DFT results

The (0 0 1) surface of pyrite-type OsSe2 (5.9 Å film) was studied in PET-OMAD-S (machine-learned potential), where its γ_surf equals 1.2 J/m^2.
The (11-20) surface of CdHg2S3 (No. 156) (4.2 Å film) was studied in DFT-LDA (remark: doubtful: it includes the strain energy of another functional's geometry), where its γ_surf equals 0.4 J/m^2.
Within DFT (PBEsol), MgSiO3 (No. 12) is found to have a directional harmonic mean hole mass ⟨1/mh*⟩⁻¹ of 2.485 m_e, an arithmetic mean of the Voigt and Reuss shear moduli of 84.69 GPa, a Hill-averaged Young's modulus of 210.5 GPa, a Γ-point frequency of the computational cell's topmost phonon branch of 1026 cm⁻¹, a Poisson's ratio (Voigt–Reuss–Hill average) of 0.243 and an aggregate compressional wave velocity VP of 8.661 km/s. Experiment gives MgSiO3 (Ca-poor pyroxene) a shear modulus of 76 GPa. Experiment gives MgSiO3 (orthorhombic) a Poisson's ratio of 0.216 (single crystal, 298 K, Hill average from single-crystal elastic constants, Brillouin scattering). Experiment gives MgSiO3 (perovskite, Pnma) a longitudinal speed of sound of 11.04 km/s (298 K, Brillouin scattering). Experiment gives MgSiO3 (phase not stated) a Young's modulus of 90 GPa (ceramic).
The (11-20) surface of Rb2PtC2 (P-3m1) (5.5 Å film) was studied in DFT (PBEsol), where its electron affinity (EA) equals 0.6 eV.
Within DFT (PBEsol), a Te_Cl center in Mg2AsCl (No. 156) (under -1.2% of biaxial strain in the (0001) plane (on the ordered crystal's own axes), 1 in 9) is found to have a cell parameter a of 3.984 Å, a c-axis length of 6.674 Å, a mean distance between the dopant and the closest atom of 2.673 Å and a ΔV_atom/V_atom of 2.070 %.
A Bi_Ru (q = 0) center in Bi2Ru2O7 (No. 141) (44-atom cell) was studied in r2SCAN meta-GGA, where its calculated ε(lowest unoccupied) − ε(highest occupied) equals 0.000 eV.
Within r²SCAN+rVV10, a V_S (q = 0) center (site 1 of 2) in Sn3S2Se4 (No. 156) (36-atom cell) is found to have a calculated largest spacing between adjacent energy levels near the Fermi level of 0.575 eV and a calculated ε(lowest unoccupied) − ε(highest occupied) of 0.575 eV.
Within DFT-LDA, an Y_La center in anti-Th3P4-type La4Bi3 (1 in 16) is found to have a substitution energy of 0.2 eV.
Within DFT (PBEsol), the (11-20) surface of MgZnO2 (R-3m) (7.5 Å film) is found to have an electron affinity (EA) of 3.8 eV.
A (10-10) film of AlAs (about 14 Å thick, with P for the outermost As) was studied in PBE+D3(BJ), where its electron affinity (EA) equals 3.9 eV.
WTeMoO9 (Amm2) was studied in DFT (PBE) (remark: doubtful), where its directional harmonic mean hole mass ⟨1/mh*⟩⁻¹ equals 1.541 m_e.
A two-dimensional structure of GeSb2SeTe3 was studied in DFT-LDA (remark: doubtful), where its E_vac − E_VBM equals 4.4 eV.